Calculated properties

## Ge7Si9 (space group Pm), Al substituting for Si (site 5 of 9), 1 in 18
PBEsol results
calculated widest gap near the Fermi level: 0.245 eV
calculated gap between filled and empty levels: 0.000 eV

## magnesium cadmium oxide (Mg2CdO3) (space group P-3m1, #164), substitutional N on the O site (N_{O}) (next to 3 Cd and 3 Mg), 1 of 12 replaced
HSE06 results
remark: doubtful
calculated widest gap near the Fermi level: 1.710 eV
net spin moment of the cell: 1 μB
largest spin moment on one atom: 0.663 μB